Simulation summary

Ga2NiLa8 (space group C2/m)
functional: r2SCAN
mean net atomic charge of La from Bader analysis: 0.65 e
mean net atomic charge of Ni from Bader analysis: -1.76 e
mean net atomic charge of Ga from Bader analysis: -1.73 e